Calculated properties

cesium strontium chloride in P1, triclinic, using the CsSrBr3 cell parameters by PBE0@PBE → computed lowest direct band-gap energy E_dir 6.820 eV
ordered W0.5Mo0.5O3 in Pm, monoclinic, uniaxially strained by +1.2% along [010] by rev-vdW-DF2 → computed bandgap energy 1.31 eV
CoPt2Ni in I-4m2, tetragonal by SevenNet-l3i5 (machine-learned potential) → formation energy from the elements -0.10 eV per atom
ordered Sn0.4Si0.6 in Imm2, orthorhombic, under biaxial strain of +1% in the (100) plane, other dimensions fixed by PBEsol → mean nearest-neighbor separation 2.471 Å, shortest center-to-vertex distance in the Si coordination polyhedron 2.363 Å, longest center-to-vertex distance in the Si coordination polyhedron 2.621 Å
PtAg in P-6m2, hexagonal by PBE → D(E) averaged from about 0.2 eV below to about 0.2 eV above EF 0.386 states/eV per atom, average electron speed at the Fermi level 8.785 10⁵ m/s
Nb4IrCu3 in P4/mmm, tetragonal by r2SCAN → computed bandgap energy 0.00 eV
Co3Al3Si4 in Im-3m by PBE → lattice parameter along the a axis 8.102 Å
In2AlAs3 in Pm, monoclinic, uniaxially strained by -2.4% along [100] by PBEsol (remark: doubtful: the gap is so narrow that the bands may be inverted) → CBM effective mass 0.03 m_e
InGaPBi in Pmm2, orthorhombic by PBEsol → D(E) averaged from about 0.2 eV below to about 0.2 eV above EF 0.118 states/eV per atom
lanthanum aluminum germanide in I41md, tetragonal by SevenNet-l3i5 (machine-learned potential) → formation energy from the elements -0.73 eV per atom
Sr2GaSbO6 in Fm-3m by MACE-MPA-0 (machine-learned potential) → formation energy from the elements -2.37 eV per atom
W3MoS7Te, ultrathin sheet, +1.2% equibiaxial in-plane strain by revTPSS → harmonic average of the effective mass of holes over crystal directions 2.059 m_e
GeSO3 in P21/m by PBEsol (remark: doubtful) → harmonic average of the effective mass of holes over crystal directions 1.580 m_e
PbGeSSe in Pmn21, +1.5% shear strain between [001] and [100] by GLLB-SC → CBM effective mass 0.19 m_e
Rb2Ni6O7 in Pnnm, orthorhombic by PBE+U → magnetization M 0.00 μB per atom
SnSSe in P-3m1 by PBE+D3(BJ) → atomic volume 24.0 Å^3/atom